Simulation summary

## ScTaGe4 (scandium tantalum germanide) in F222, No. 22
DFT-PBEsol results
bulk elastic modulus: 129 GPa

## TiInO3 (titanium indium oxide) in R3c, No. 161
SevenNet-0 (machine-learned potential) results
bulk elastic modulus: 127 GPa

## PbCdSnTe3 in P3m1
PET-MAD-S 1.6 (machine-learned potential) results
bulk elastic modulus: 42 GPa

## Ga2AlAsSb2 in P3m1, No. 156
SevenNet-l3i5 (machine-learned potential) results
bulk elastic modulus: 42 GPa

## ordered Ga2AsBr0.5Cl0.5 in Pm, No. 6
DFT-PBEsol results
bulk elastic modulus: 28 GPa

## ZnSiN2 in P3m1
DFT-PBEsol results
bulk elastic modulus: 184 GPa

## intermetallic InMo in Pm-3m, No. 221
DFT (r2SCAN) results
bulk elastic modulus: 161 GPa

## ordered WS1.5Te0.5 in Pmn21, No. 31
PBE+D3(BJ) results
bulk elastic modulus: 60 GPa